Calculated properties

With DFT (r2SCAN), we obtain for germanium-site zinc in zinc blende Ge₀.₅Si₀.₅ (space group F4̄3m) a distance from the Zn atom to its nearest neighbour, Si (charge -1) of 2.31 Å and a displacement of the Zn atom from the lattice site (charge -1) of 0.01 Å.